First-principles data

O6SSeSr2 [Pm]; PBEsol; calculated minimum direct band gap 3.734 eV
In2Pt3Zn3 [Pmm2]; PBEsol; mean atomic volume 16.1 Å³ per atom
MoReSe4, sheet, +1% biaxial strain in its plane; PET-OMAD-S (machine-learned potential); E(ε) − E(0) 2.501 meV atom⁻¹; average in-plane stress (tensile positive) 1.288 N/m
BaNbO6Sc2 [R32]; MACE-MPA-0 (machine-learned potential) (remark: without LO-TO splitting); maximum zone-center phonon frequency (no LO-TO splitting) 735 cm^-1